Simulation summary

[AM05] Hf3TiN4 (Pm-3m), +0.5% strain applied along the [111] axis: DOS within ~0.2 eV of EF = 0.383 states/eV per atom
[DFT (PBEsol)] Ru2RhPt (P3m1), -3.6% strain applied along the [1-100] axis (remark: doubtful: the k-mesh, or the interpolation on it, may be too coarse): DOS within ~0.2 eV of EF = 1.180 states/eV per atom
[DFT (LDA)] TaReTe4 (P-6m2), at 4 GPa: DOS within ~0.2 eV of EF = 0.807 states/eV per atom
[DFT (PBE)] NbMoS2Se2 (P3m1), +1.6% equibiaxial strain in (0001), other strain components zero: DOS within ~0.2 eV of EF = 0.486 states/eV per atom
[DFT (PBEsol)] Si4GeC2Sn (Pm), +1.5% biaxial strain in the (100) plane: DOS within ~0.2 eV of EF = 0.260 states/eV per atom
[PBEsol+D3(BJ)] Ca2SnPCl3 (P4/mmm) (remark: doubtful: the k-mesh, or the interpolation on it, may be too coarse): DOS within ~0.2 eV of EF = 0.112 states/eV per atom
[PBE+D3(BJ)] TiPt2Se6 (P-3m1), +2.4% equibiaxial strain in (0001), other strain components zero (remark: doubtful: the average over energy may be far from the value at the Fermi level itself, and can even change the other way): DOS within ~0.2 eV of EF = 0.292 states/eV per atom
[DFT (r2SCAN)] LaPd2P2 (I4/mmm), +1.2% biaxial strain in the (001) plane: DOS within ~0.2 eV of EF = 0.296 states/eV per atom, total energy per atom referenced to zero strain = 2.598 meV/atom, average in-plane stress (tensile positive) = 2.063 GPa
[DFT (PBEsol)] NbNiAl2 (I-4m2), at the lattice parameters of NbRuAl2: DOS within ~0.2 eV of EF = 0.862 states/eV per atom, avg. Fermi velocity vF = 2.714 10⁵ m/s, maximum local spin moment = 0.000 μB
[PBE+D3(BJ)] 1T-platinum diselenide (P-3m1), at p = 1 GPa: DOS within ~0.2 eV of EF = 0.250 states/eV per atom
[DFT (r2SCAN)] BePbCTe (I212121): DOS within ~0.2 eV of EF = 0.362 states/eV per atom
[BLYP] NbTiO4 (I-4m2): DOS within ~0.2 eV of EF = 0.601 states/eV per atom, spin polarization near EF = 70.55 %, maximum local spin moment = 0.462 μB
[DFT (LDA)] CoCu (P-6m2), -1% strain applied along the [11-20] axis: DOS within ~0.2 eV of EF = 1.026 states/eV per atom, avg. Fermi velocity vF = 3.165 10⁵ m/s, spin polarization near EF = -67.88 %, maximum local spin moment = 1.545 μB, total energy per atom referenced to zero strain = 0.756 meV/atom, uniaxial normal stress (compression negative) = -2.592 GPa
[DFT (r2SCAN)] AuSn2Sb2 (C222): DOS within ~0.2 eV of EF = 0.432 states/eV per atom
[revPBE] IrNiGe2 (Pmn2_1) (remark: doubtful): DOS within ~0.2 eV of EF = 0.191 states/eV per atom
[GFN1-xTB (tight binding)] SiC (silicon carbide) (I-4m2), ε_biax = -1% in the (001) plane: DOS within ~0.2 eV of EF = 0.312 states/eV per atom, total energy per atom referenced to zero strain = 0.730 meV/atom, average in-plane stress (tensile positive) = -1.296 GPa
[DFT (PBE)] LiZnSb (P4/nmm), +0.5% biaxial strain in the (100) plane (remark: doubtful): DOS within ~0.2 eV of EF = 0.076 states/eV per atom, average in-plane stress (tensile positive) = 0.418 GPa
[DFT (PBEsol)] Zr3Al (Pm-3n): DOS within ~0.2 eV of EF = 1.104 states/eV per atom, Voigt–Reuss–Hill shear modulus = 51.13 GPa, E_VRH = 132.1 GPa, c11 = 192.9 GPa, c12 = 62.55 GPa, c44 = 43.43 GPa; vs lab value: Zr3Al (L1_2, Pm-3m): Young's modulus 135 GPa
[WC] TaNbC2 (R-3m): DOS within ~0.2 eV of EF = 0.337 states/eV per atom, avg. Fermi velocity vF = 7.658 10⁵ m/s
[optB88-vdW] ZrTa2C3 (P-3m1), uniaxially strained by +2.4% along [0001], zero transverse strain: DOS within ~0.2 eV of EF = 0.308 states/eV per atom
[vdW-DF2] TiNiCu (I4mm): DOS within ~0.2 eV of EF = 0.535 states/eV per atom, avg. Fermi velocity vF = 3.313 10⁵ m/s
[DFT (LDA)] Co3Ta2Si4 (P-3m1): DOS within ~0.2 eV of EF = 0.449 states/eV per atom
[PBE+D3(BJ)] La2CH (R-3m): DOS within ~0.2 eV of EF = 0.420 states/eV per atom, avg. Fermi velocity vF = 4.361 10⁵ m/s
[DFT (PBE)] WB4 (tungsten tetraboride) (Immm): DOS within ~0.2 eV of EF = 0.085 states/eV per atom